First-principles data

Within HSE06 hybrid DFT, AuAg5 (space group No. 47) is found to have a density of states within about 0.2 eV of the Fermi energy of 0.211 states/eV per atom. Within r2SCAN meta-GGA, Al2Ta (space group No. 63) is found to have a density of states within about 0.2 eV of the Fermi energy of 0.296 states/eV per atom. ZrO (space group Fm-3m) (on the lattice of ZrC) was studied in r2SCAN meta-GGA, where its density of states within about 0.2 eV of the Fermi energy equals 0.532 states/eV per atom and its Fermi-surface average of vF equals 6.932 10⁵ m/s. Within r2SCAN meta-GGA, Ni2AuCd (space group P4/mmm) (-1% uniaxial strain along [100]) is found to have a density of states within about 0.2 eV of the Fermi energy of 1.030 states/eV per atom, a Fermi-surface average of vF of 2.816 10⁵ m/s, a strain energy per atom of 0.472 meV/atom and a σ_uniaxial (tensile > 0) of -0.735 GPa.